Computed values

- wurtzite GaN [P63mc], Sc on Ga's site, charge 0: r²SCAN (remark: such values missed their lab check) initial-state ΔE_B(N 1s) w.r.t. perfect crystal (avg. of 3 atoms at r = 2.1 Å from defect center, lower-valued of 2 site types at this r) -0.44 eV, initial-state N 1s core-level shift (CLS, binding-energy scale) from pristine bulk for one atom in the shell 2.1 Å from the defect center, higher in value of the shell's 2 site classes -0.38 eV, ΔE_B(N 1s) w.r.t. perfect bulk (initial-state approx., 1 atom, 3.2 Å from defect center) 0.12 eV, average change in nitrogen 1s binding energy from its perfect-crystal value for 2 atoms 3.7 Å from the defect center (initial-state approximation) 0.04 eV
- ZnO, copper substituting for zinc paired with lithium substituting for zinc, charge 0, spin 1, about Cs symmetry, nucleus: Cu with 4 O at 1.85 to 1.92 Å, part of the defect and with the most spin: DD-PBE0 on HSE06 geometries spin density integrated over the atom's Voronoi cell 0.990 electrons